{"formula": "SbS₂", "sg": "C2/m, No. 12", "case": "biaxially strained by -1% in the (001) plane", "xc": "LDA", "energy relative to the unstrained cell [meV/atom]": 1.281, "mean in-plane stress, positive in tension [GPa]": -0.956}
{"formula": "CuAgF₆", "sg": "R3̄, No. 148", "case": "biaxially strained by -1.2% in the (112̄0) plane", "xc": "AM05", "remark": "doubtful: a missing or small moment may come from starting with too little spin, or none", "net magnetic moment [μB/atom]": 0.0}
{"formula": "ZrN", "sg": "P-62m", "xc": "SevenNet-0 (machine-learned potential)", "remark": "without LO-TO splitting", "highest zone-center phonon frequency [cm-1]": 559}
{"formula": "MoZr₅", "sg": "C2/m, No. 12", "case": "biaxially strained by +2.4% in the (001) plane", "xc": "optB88-vdW", "density of states within about 0.2 eV of the Fermi level [states/eV per atom]": 1.407}